Computed values

MACE-MPA-0 (machine-learned potential) predicts that C2MoW (Pmm2, no. 25) has a volume of 10.3 Å³ per atom.